With DFT-PBEsol, we obtain for InAlSn2O6 [R3] a ΔEf of -1.82 eV per atom.